{"formula": "near-interface Ga dangling bond with three As back-bonds at Al₂O₃/In₀.₅Ga₀.₅As(110)", "case": "1.2 Å into the In0.5Ga0.5As from interface 1, the upper (110) face of In0.5Ga0.5As against Al2O3, total charge +1, reaction: Ga-H + H in a bond of the channel → bare Ga + H2", "xc": "HISS", "remark": "one path at one site in one model; the bonds that change differ from those named; not checked against measurements", "saddle-point energy referenced to the lone neutral dangling bond, a free H₂ molecule and a hole at the In₀.₅Ga₀.₅As VBM [eV]": 0.33, "FS energy vs. bare neutral DB, H₂(g) and a hole at the In₀.₅Ga₀.₅As VB edge [eV]": -1.03}